DFT results

At the r2SCAN+rVV10//rev-vdW-DF2 level, CH2CHCH2* → CH2CHCH* + H* (MnP-type RhSi(011), b < a < c, Si-terminated, precovered with 10.1 Si nm⁻²) (cell cross-section 1.58 nm^2) (remark: the same calculation in rev-vdW-DF2 missed its lab check on clean surfaces' barriers; the surface itself rearranges; the search may have missed a lower arrangement of the layer) shows a reverse activation barrier from the separately adsorbed products of 2.13 eV and an energy of the transition state less that on the clean surface, both relative to the gas of 0.42 eV.

At the PBEsol on HSE06 geometries level, Hf-site W adjacent to Hf-site Sc (W_Hf–Sc_Hf) in m-HfO2 (charge -1, spin 1, about C1 symmetry, nucleus: Hf with 7 O at 2.04 to 2.25 Å, 3.42 Å from the atom with the most spin) shows a net spin on the atom (in its Voronoi cell) of 0.012 electrons.